Computed values

r2SCAN+rVV10 run on P42/mnm Bi2MgO6(100) on R-3c Al2O3(01-12) finished: minimum distance across the interface d_min = 1.80 Å, interface dipole potential step ΔV = 1.35 eV
r2SCAN+rVV10 run on film of GaSb(110) on RbTmO₂(101̄4) finished: interface separation energy = 0.493 J m-2, minimum distance across the interface d_min = 1.88 Å, interface dipole potential step ΔV = 2.31 eV
r2SCAN+rVV10 run on film of BaF₂(111) on LaSeF(101̄2), lattice match 2 finished: interface separation energy = 0.724 J m-2, minimum distance across the interface d_min = 2.37 Å, interface dipole potential step ΔV = -0.899 eV
r²SCAN run on tetragonal Er₂MgIr₃ (P4/mmm) finished: theoretical density = 14.65 g/cc, energy relative to the most stable decomposition products = 60 meV/atom, DOS at the Fermi level = 0.31 per eV per atom